At the r²SCAN+rVV10 with HSE06 band edges level, a SrGeO3(11-1)/GeSe(001) stack, lattice match 2 shows an E_v(SrGeO3) - E_v(GeSe) of -3.39 eV and an E_c(SrGeO3) - E_c(GeSe) of 0.548 eV. At the r²SCAN+rVV10 level, a film of monoclinic MoO2(010) on Ti2AlC(0001) shows a work of separation of 4.13 J m⁻², a shortest interatomic distance across the interface of 1.88 Å and a Φ(MoO2) − Φ(Ti2AlC) of 1.35 eV. At the a dielectric-dependent hybrid with spin–orbit coupling level, the junction between β-Ga2O3 and β-Al0.75In0.5Ga0.75O3, (001) orientation, at the in-plane lattice constant of β-Ga2O3 (remark: this method failed a lab check: barrier for holes) shows an E_v(β-Ga2O3) - E_v(β-Al0.75In0.5Ga0.75O3) of -0.112 eV. According to r²SCAN+rVV10, a film of TbMg(110) on CdTe(110) has a shortest interatomic distance across the interface of 2.88 Å and an interface dipole of -0.532 eV. According to r²SCAN+rVV10, a film of TlBiTe2(10-14) on SnO2(100) has a work of separation of 0.775 J m⁻², a shortest interatomic distance across the interface of 2.29 Å and an interface dipole of -1.76 eV. According to r²SCAN+rVV10 with HSE06 band edges, 1L-MoSSe/1L-WTeS (remark: this method failed a lab check: barrier for holes) has an E_v(WTeS) - E_v(MoSSe) of -0.424 eV. At the r²SCAN+rVV10 level, Pm-3m ThTe(110) on P21/c As2Se3(010) (remark: this method failed a lab check: work of separation) shows a work of separation of 2.48 J m⁻². According to r²SCAN+rVV10, P42/mnm SnO2(100) on C2/m As2Te3(001) has a work of separation of 0.318 J m⁻², a shortest interatomic distance across the interface of 2.89 Å and an interface dipole of 1.23 eV. According to r²SCAN+rVV10, a film of LaN(100) on tetragonal BaTiO3(100) has a work of separation of 1.82 J m⁻² and a shortest interatomic distance across the interface of 1.97 Å. At the r²SCAN+rVV10 level, a film of Co2B(101) on AlInAs2(100) [zincblende (110)] shows a shortest interatomic distance across the interface of 2.05 Å and an interface dipole of 0.151 eV. According to r²SCAN+rVV10, a film of SrHfO3(010) on InP(100), lattice match 2 has a work of separation of 1.30 J m⁻², a shortest interatomic distance across the interface of 2.10 Å and an interface dipole of -0.337 eV. According to r²SCAN+rVV10, a film of NbSe2(0001) on CsHgF3(110) has a shortest interatomic distance across the interface of 2.76 Å and an interface dipole of -0.0904 eV.